An O atom (bonded to 1 Ga and 2 Zn; 3.82 Å from the defect) at interstitial H (charge +1; as a hydroxyl; nearest metals Zn at 2.3 Å, Zn at 2.6 Å, Zn at 2.6 Å, Zn at 2.7 Å and Ga at 2.8 Å) in amorphous InGaZnO4 was studied in DFT (r2SCAN) (remark: not checked against measurements; a learned potential made the glass; without the cell's charged background, about 0.2 eV higher per unit of positive charge; with the core hole its sign may differ), where its initial-state O 1s binding-energy shift (relative to its element's mean in the defect-free film) equals -0.67 eV and its initial-state O 1s binding-energy shift (relative to the same atom without the defect) equals -0.09 eV.